First-principles data

According to BEEF-vdW, La₂Pt₅Zn₅ intermetallic (Pmmm) has an electronic DOS in a window of about ±0.4 eV centered on the Fermi energy of 0.479 states/eV per atom.
At the vdW-DF level, the palladium indium mercury selenide Pd₁₀InHgSe₂ (I4/mmm) shows an electronic DOS in a window of about ±0.4 eV centered on the Fermi energy of 0.360 states/eV per atom.
According to DFT-PBEsol, a gold atom occupying a rhodium lattice site in Mn₂Ir₉Rh intermetallic (P4/mmm) (1-in-4 replacement) has an electronic DOS in a window of about ±0.4 eV centered on the Fermi energy of 0.971 states/eV per atom, a spin polarisation of the electronic states near the Fermi level of 16.88 %, a cell spin magnetic moment of 11.22 μB and a largest local magnetic moment (spin contribution) of 2.104 μB.
According to DFT-PBEsol, a neutral vacant titanium site (13-fold site) in Ti₄MnCu intermetallic (P4/mmm) (24-site supercell) has an electronic DOS in a window of about ±0.4 eV centered on the Fermi energy of 1.324 states/eV per atom, a spin polarisation of the electronic states near the Fermi level of -9.28 %, a cell spin magnetic moment of 2.981 μB and a largest local magnetic moment (spin contribution) of 0.727 μB.